{"formula": "Ca2GaSn", "sg": "Amm2", "case": "(010) face, 6.8 Å thin film", "xc": "DFT (PBEsol)", "mean distance to the nearest neighbour [Å]": 2.911, "distance between the film's outermost nuclei [Å]": 4.736, "shortest distance between two atoms [Å]": 2.674}
{"formula": "Cr2Ge6Mo", "sg": "C222", "case": "(001) face, 13.4 Å thin film", "xc": "DFT (PBE)", "remark": "doubtful", "mean distance to the nearest neighbour [Å]": 2.511, "distance between the film's outermost nuclei [Å]": 11.47, "shortest distance between two atoms [Å]": 2.393}